Computed values

Formula	Space group	Functional	Remark	Result
AlPd2V	No. 225	PBEsol	not the ground state	computed band gap 0.00 eV
AlGa3P2Sb2	No. 156	PBEsol	-	elastic Debye temperature 320.7 K